compound & space group & method & remark & energy of mixing from CaMg5Cu2 and CaMg5Zn2 in the Immm structure [meV/atom] \\
\hline
CaMg5ZnCu & Imm2 & DFT-PBEsol & doubtful: the cell and its end members may not have kept one structure & 3.303 \\